DFT results

## orthorhombic MgPbGeSnSe4 in Imma
r2SCAN meta-GGA results
remark: doubtful: the cell and its end members may not have kept one structure
ΔH_mix relative to MgPb2SnSe4 (Cmmm) and MgGe2SnSe4 (Cmmm): 23.58 meV/atom